Computed values

At the HSE06 on r²SCAN geometries level, an O atom (bonded to 1 Ga and 2 Zn; to 2 Ga and 1 Zn without the defect; 3.71 Å from the defect) at interstitial H (charge -1; as a hydroxyl; nearest metals Zn at 2.3 Å, Zn at 2.4 Å, Zn at 2.4 Å, Zn at 2.7 Å and Ga at 2.9 Å) in amorphous Ga-Zn-O with Ga:Zn = 1:2 (remark: such values missed their lab check; a learned potential made the glass; it may ionize in a larger cell; metals trap two of the electrons, and in HSE06 such forms are almost never as stable as charge +1; includes a lasting rearrangement of the glass) shows a quadrupole coupling C_Q of ¹⁷O of 4.86 MHz.

According to transition-state theory on rev-vdW-DF2//r²SCAN+rVV10, the etch step (*NH)SiF(CH3)2 + HF(g) → *NH2 + SiF2(CH3)2(g) (HF breaking the last Si-N back bond) on α-cristobalite SiO₂(101) at a single-silanol coverage of 4.9 groups/nm² (1.63 nm² cell) (remark: r2SCAN+rVV10 missed its lab check on barriers) has a log10 of the rate of crossing the barrier in s⁻¹ (from the gas at 1 Torr, per free site, 25 °C) of 0.4, a log10 of the rate of crossing the barrier in s⁻¹ (from the gas at 1 Torr, per free site, 250 °C) of 1.4, a log10 of the rate of crossing the barrier in s⁻¹ (from the gas at 1 Torr, per free site, 600 °C) of 2.0, a log10 of the rate constant of crossing the barrier in s⁻¹ (from the adsorbed state, 25 °C) of 4.4, a log10 of the rate constant of crossing the barrier in s⁻¹ (from the adsorbed state, 250 °C) of 7.7 and a log10 of the rate constant of crossing the barrier in s⁻¹ (from the adsorbed state, 600 °C) of 9.4.

At the r2SCAN level, a Zn atom (bonded to 4 O and 1 H; to 4 O without the defect; 1.96 Å from the defect) at an O vacancy holding one H (charge -1; as H on metal; the missing O was bonded to 2 In, 1 Ga and 1 Zn; nearest metals In at 1.8 Å, In at 2.2 Å, Ga at 2.4 Å, Zn at 2.8 Å and Zn at 3.4 Å) in amorphous multicomponent oxide with In, Ga and Zn cations in a mole ratio of 2:1:3 (remark: such values missed their lab check; a learned potential made the glass; it may ionize in a larger cell; metals trap two of the electrons, and in HSE06 such forms are almost never as stable as charge +1; includes a lasting rearrangement of the glass) shows a quadrupole coupling C_Q of ⁶⁷Zn of -29.8 MHz and a field-gradient asymmetry η of 0.51.

According to ωB97X-D3(BJ), the product complex of the gas-phase ligand exchange Ti(CH3)Cl3 + Al(C2H5)3 → Ti(C2H5)(CH3)Cl2 + Al(C2H5)2Cl (singlet) has a Al-Cl distance (bond that the reaction forms) of 2.27 Å and a Al-Cl Mayer bond order (bond that the reaction forms) of 0.63.

At the r²SCAN+rVV10 level, the etch step (*Ge)GeF3 + HF(g) → *GeH + GeF4(g) (HF breaking the last Ge-Ge back bond; once the site has reacted with 2 F2) on Si0.5Ge0.5(100)-(2×1), with one F on each dimer atom (1.22 nm² cell) (remark: one random arrangement of the alloy) shows a zero-point correction to the activation barrier (from the adsorbed state) of -0.13 eV, a zero-point correction to the transition-state energy (relative to the separated reactants) of -0.06 eV, a zero-point correction to the adsorption energy before reaction of 0.07 eV and a zero-point correction to the reaction energy (from the separated reactants to the separated products) of 0.00 eV.

At the PBEsol (partly with r²SCAN force constants) + T-matrix and Boltzmann transport level, the In_C defect in zinc-blende silicon carbide (charge +1, 2 unpaired electrons, no free-carrier scattering, 1e20 defects/cm³) (remark: the same calculation in r2SCAN missed its lab check on dopants that give free carriers; the defect's scattering is probably a little low; leaves out scattering by the defect's spin or reorientation; may not be converged in the phonon mesh; rough, as its electronic state depends on the k-points) shows a lattice thermal conductivity at 300 K (free paths limited by boundaries to 20 nm) of 25.6 W/(m K), a lattice thermal conductivity at 300 K (free paths limited by boundaries to 100 nm) of 48.8 W/(m K) and a lattice thermal conductivity at 300 K (free paths limited by boundaries to 1000 nm) of 69.9 W/(m K).

According to PBEsol on HSE06 geometries, Mg on Ti's site next to N on O's site in anatase TiO2 (I41/amd) (charge 0, spin 1/2, about Cs symmetry, nucleus: N with 1 O at 1.36 Å and 2 Ti at 1.95 to 2.02 Å, part of the defect and with the most spin) (remark: the sign means little, as η is near 1) has a quadrupole coupling eQVzz/h of ¹⁴N of -4.65 MHz.

At the r2SCAN level, a suspended 0.8 nm diameter [110]-oriented nanowire of diplatinum silicide (Pt₂Si) (I4/mmm) (18 atoms per repeat, as Pt12Si6) shows a mean change in bond length on relaxing from the ideal cut of -1.8 % and a largest distance between nuclei across the wire of 6.8 Å.

According to HISS, the Ti_Y defect in cubic yttria (Ia3̄) (on the Y site with 6 O neighbours at a mean 2.28 Å, net spin 1 μB at charge +2 and 0 μB at charge +1, in a metastable form at charge +1) (remark: the host also self-traps holes; from an extrapolated curve; such barriers missed their lab check, and real ones can be far lower) has a Marcus capture barrier (hole capture at charge +1) of 0.08 eV.

At the DD-r²SCAN level, the Re_Ga defect in β-gallium(III) oxide (C2/m) (on the Ga site with 6 O neighbours at a mean 2.00 Å, net spin 0 μB at charge +4 and 1 μB at charge +3, in a metastable form at charge +4) shows a mass-weighted displacement ΔQ between the charge states (+4/+3) of 3.11 amu^½ Å and a largest displacement of an atom between the charge states (+4/+3) of 0.24 Å.

According to r2SCAN, an O atom (bonded to 3 Zn; 3.39 Å from the defect) at interstitial H (charge +1; as a hydroxyl; nearest metals Zn at 2.3 Å, Zn at 2.3 Å, Zn at 2.4 Å, Zn at 2.6 Å and Zn at 2.9 Å) in amorphous Ga-Zn-O with Ga:Zn = 1:5 (remark: not checked against measurements; a learned potential made the glass; without the cell's charged background, about 0.2 eV higher per unit of positive charge; with the core hole its sign may differ) has an initial-state O 1s binding-energy shift (relative to its element's mean in the defect-free film) of -0.18 eV and an initial-state O 1s binding-energy shift (relative to the same atom without the defect) of 0.12 eV.

According to r²SCAN+rVV10//rev-vdW-DF2, the reaction TaI5(g) + (CH3)3CNH2(g) → TaN(s) + 1/4 CH3C(CH2)CH3(g) + CH2CCH2(g) + 5 HI(g) (remark: this method missed its lab check, putting depositions too far uphill) has an electronic reaction energy of 4.90 eV, a reaction free energy with each gas at 1 bar (200 °C) of 1.28 eV, a reaction free energy with each gas at 1 bar (300 °C) of 0.69 eV and a reaction free energy with each gas at 1 bar (400 °C) of 0.10 eV.

At the r2SCAN level, interstitial O in the HfO₂/Ge(001) interface region (0.5 Å into the Ge from interface 1, the upper (001) face of Ge against HfO2, bonded to 2 Ge at charge +2, bonded to 1 Ge + 1 Hf at charge -2, Fermi level at the VBM of Ge, against O2 molecules) (remark: one site in one model; the defect moves or rebonds away from this site; its depth differs with its charge; not checked against measurements) shows a formation energy (charge -1) of -1.86 eV and a formation energy (charge -2) of -1.76 eV.

According to optB88-vdW//rev-vdW-DF2, the reaction Ru(Me-amd)2(CO)2* + H* → Ru(Me-amd)(CO)2* + HMe-amd* on Al/Ru-terminated RuAl(110) (HMe-amd: N,N'-dimethylacetamidine, Me-amd: N,N'-dimethylacetamidinate) (remark: the same calculation in rev-vdW-DF2 missed its lab check; only an estimate, as no saddle converged) has an activation barrier from the separately adsorbed reactants of 1.04 eV.

At the HSE06 level, B_Si–Ti_Hf in hafnon (hafnium silicate) (charge 0, spin 1/2, about Cs symmetry, nucleus: Ti with 8 O at 1.98 to 2.28 Å, part of the defect, 2.03 Å from the atom with the most spin) (remark: transition-metal guests' couplings missed their lab check; a lower, rearranged state exists; the orbital term is left out, and may be large) shows an axial ⁴⁷Ti hyperfine coupling b (A∥ = a + 2b) of 0.21 MHz.

According to r2SCAN, an O atom (bonded to 1 Ga and 3 Zn; 3.09 Å from the defect) at an O vacancy (charge +2; the missing O was bonded to 4 Zn; nearest metals Zn at 2.1 Å, Zn at 2.6 Å, Zn at 2.8 Å, Zn at 2.9 Å and Ga at 3.5 Å) in amorphous multicomponent oxide with In, Ga and Zn cations in a mole ratio of 1:3:6 (remark: not checked against measurements; a learned potential made the glass; without the cell's charged background, about 0.2 eV higher per unit of positive charge; with the core hole its sign may differ) has an initial-state O 1s binding-energy shift (relative to its element's mean in the defect-free film) of -0.09 eV and an initial-state O 1s binding-energy shift (relative to the same atom without the defect) of 0.35 eV.